When a N dopant on an O site (N(O)) in wurtzite BeO (1E20 defects/cc, defect charge -1, free-carrier scattering off) is calculated with r2SCAN + T-matrix and Boltzmann transport (remark: this method missed its lab check on dopants that give free carriers; the defect's scattering is probably a little low; the change in the bonds probably reaches beyond the atoms calculated), the avg. phonon-defect relaxation rate 1/τ_def (f = 3 THz) is 0.026 ns⁻¹, the avg. phonon-defect relaxation rate 1/τ_def (f = 4 THz) is 0.11 ns⁻¹, the avg. phonon-defect relaxation rate 1/τ_def (f = 6 THz) is 0.74 ns⁻¹, the avg. phonon-defect relaxation rate 1/τ_def (f = 8 THz) is 2.6 ns⁻¹, the avg. phonon-defect relaxation rate 1/τ_def (f = 12 THz) is 22 ns⁻¹ and the avg. phonon-defect relaxation rate 1/τ_def (f = 16 THz) is 28 ns⁻¹.
We ran HSE06 on r2SCAN geometries on an O atom (bonded to 1 In and 2 Ga; to 3 Ga without the defect; 3.95 Å from the defect) at interstitial H (charge -1; as H on metal; nearest metals Ga at 1.8 Å, In at 2.0 Å, In at 2.7 Å, In at 3.1 Å and In at 3.4 Å) in amorphous In-Ga mixed oxide with a molar In-to-Ga ratio of 1:1 (remark: such values missed their lab check; a learned potential made the glass; usually not the lowest form at this charge; includes a lasting rearrangement of the glass; the sign means little, as η is near 1) and found that its nuclear quadrupole coupling constant C_Q of ¹⁷O is 4.77 MHz.
When a freestanding (110) thin film (t = 1.36 nm) of MoSi₂ (I4/mmm, #139) (6-atomic-layer film with current flowing along [11̄0] at 300 K) is calculated with RPBE on rescaled r2SCAN geometries (remark: not checked against measurements), the ballistic conductance normalised to width is 5.87 G₀/nm, the ballistic conductance per unit cross-sectional area is 0.332 ×10¹⁵ S/m², the area-normalized ballistic conductance relative to bulk is 2.87 and the relative conductivity σ/σ_bulk (constant-τ approximation, same τ for both) is 1.83.
We ran rev-vdW-DF2 on Ta(NMe2)5 adsorbed on bare Ir(111) (coverage 0.98 per nm², intact) (remark: partly dissociated, with a bond stretched by over 18%) and found that its shortest interfacial Ta-Ir bond, adsorbate Ta to substrate Ir is 2.74 angstrom.